DFT results

Crystal; Space group; System; Method; Remark; Result
hexagonal NbZr2; P6/mmm; using the HfZr2 cell parameters; r2SCAN+SOC; -; density of states within about 0.2 eV of the Fermi level 1.314 states/eV per atom
orthorhombic Y2CoNiIn4; Amm2; -; HSE; -; "density of states within about 0.4 eV of the Fermi level 0.474 states/eV per atom; energy of mixing from YNiIn2 and YCoIn2 in the Cmcm structure -1.596 meV/atom"
tetragonal Al4NAs2P; I-4; -; GGA-PBEsol; -; elastic Debye temperature 481.6 K
monoclinic Ba2Ag5SbSe5S; Cm; -; BEEF-vdW; -; hole mass (harmonic mean over directions) 0.896 m_e
tetragonal YZnSbO; P4/nmm; -; AM05; doubtful: the gap is so narrow that the bands may be inverted; hole mass (harmonic mean over directions) 0.292 m_e
HgCN2; P21/c; +3% biaxial strain in the (010) plane; rVV10; -; "energy relative to the unstrained cell 5.284 meV/atom; mean in-plane stress, positive in tension 1.680 GPa"
tetragonal SrGaAlTe4; P4/nbm; using the BaGaAlTe4 cell parameters; r²SCAN; -; "lowest optical phonon at the zone centre (negative if imaginary) 42.45 cm⁻¹; mean electronic relative permittivity 6.540; long-wavelength refractive index (mean over directions) 2.557"
orthorhombic IrGe2; Pnnm; -; SCAN; -; calculated band gap 0.00 eV
monoclinic CaAgI2Br; C2; -; GGA-PBEsol; -; formation energy -1.26 eV per atom
trigonal BaInSiH; P3m1; -; GGA-PBEsol; doubtful: two programs disagree under PBEsol; hole mass (harmonic mean over directions) 0.509 m_e
MgLaAg2; R-3m; -; PET-OMAD-S (machine-learned potential); -; "elastic constant C44 20.33 GPa; Poisson's ratio (Hill average) 0.345; longitudinal speed of sound in a polycrystal 3.396 km/s; transverse speed of sound in a polycrystal 1.651 km/s; elastic Debye temperature 192.4 K"
trigonal Ga3SbN3As; P3m1; -; GGA-PBEsol; without LO-TO splitting; highest zone-center phonon 701 cm⁻¹